DFT results

| Formula | Space group | System | Method | Remark | Result |
|---|---|---|---|---|---|
| H-terminated Si(100)-(2×1), one H per dimer atom | - | etch step F2(g) → F (on a further Si and a further Si) + F (on the site's own Si), with the surface's Si-Si and Si-Si parted (the first reaction of F2 near the Si-Si dimer bond of (*O)(*Si)(*SiH)SiH; O inserted in one of its back bonds), cell area 1.18 nm² | rev-vdW-DF2//r²SCAN+rVV10 | not checked against measurements | reaction energy relative to the separated reactants -5.95 eV |
| niobium tin carbide MAX phase | - | structure optimized with r2SCAN | LAK + Boltzmann transport with a constant mean free path | the same calculation in r2SCAN missed its lab check; a component's sign depends on the scattering that is assumed | 295 K ordinary Hall coeff. (low field, B along a, − for electrons, + for holes) -3.80 ×10⁻¹⁰ m³/C; ordinary Hall coefficient R_0 in the low-field limit (T = 295 K, H ∥ c, negative for electrons) 0.863 ×10⁻¹⁰ m³/C; direction-averaged ordinary low-field Hall coefficient R_H at 295 K (negative for electrons) -2.25 ×10⁻¹⁰ m³/C |
| C | Fd-3m | Nb on C's site, charge -1, 2 unpaired electrons | DFT (r2SCAN) | - | nearest-neighbor Nb–C distance (4 C atoms) 1.90 Å; force constant k of the Nb–C stretch (4 nearest C atoms) 29.5 eV/Å² |
| ZnInGaO4 (indium gallium zinc oxide) | R3m, rhombohedral | Be-on-Ga substitution | DD-RSH-CAM | the host's gap may be too wide; this method missed its lab check | (0/−1) CTL above the VBM 2.68 eV; (0/−1) CTL below the CBM 1.79 eV |
| Al3Nb (niobium trialuminide) | I4/mmm, tetragonal | random distribution of Nb on the Al sublattice, D0₂₂ structure, 6.2 defects per 100 lattice sites, i.e. 8% of the Al sublattice | r²SCAN on PBEsol geometries | - | rough proportion of the projected density of states (PDOS) at the Fermi energy due to aluminum 10 %; rough proportion of the projected density of states (PDOS) at the Fermi energy due to niobium 90 % |
| amorphous indium gallium oxide with an atomic In:Ga ratio of 1:2 | - | In atom (neighbours O at 2.12, 2.15, 2.19, 2.20 and 2.35 Å; H at 1.97 Å; nearest metal Ga at 3.02 Å; 1.97 Å from the defect) at an O vacancy holding two H (charge 0; as two H on metals; the missing O was bonded to 1 In and 2 Ga; nearest metals Ga at 1.9 Å, In at 2.4 Å, In at 3.1 Å, Ga at 3.3 Å and Ga at 3.4 Å) | DFT (r2SCAN) | such values missed their lab check, which had only other elements; a learned potential made the glass; includes a lasting rearrangement of the glass | quadrupole coupling constant C_Q of ¹¹⁵In -133 MHz; electric field gradient asymmetry parameter 0.35 |
| silyl-transfer reaction CrO2Cl2 + Si2H6 → CrO2(SiH3)Cl + SiH3Cl in the gas phase | - | - | transition-state theory with Eckart tunneling on PBE0-D3(BJ)//ωB97X-D3(BJ) | not checked against measurements | log10 of the bimolecular rate constant in cm³/(molecule·s) at 100 °C (high-pressure limit) -34.0; log10 of the bimolecular rate constant in cm³/(molecule·s) at 200 °C (high-pressure limit) -29.9; log10 of the bimolecular rate constant in cm³/(molecule·s) at 300 °C (high-pressure limit) -27.2; log10 of the bimolecular rate constant in cm³/(molecule·s) at 400 °C (high-pressure limit) -25.3 |
| amorphous Al2O3 with 7.2 OH/nm² | - | reaction O-H* + MoOF4 → O-MoOF3* + HF at a full inhibitor layer of bis(dimethylamino)dimethylsilane (bound by SiMe2(NMe2)2 + H* → SiC4H12N* + C2H7N; 1.8 per nm²), less one molecule per cell,, 1.11 nm² supercell, gas pressure 10 Pa | transition-state theory on HSE06-D3(BJ)//r²SCAN+rVV10 | not checked against measurements; its electronic state is in doubt; one patch of a glass that a learned potential made; the slab has a lower form; with estimated vibrations | log10 of the reaction probability at 400 °C 0.0 |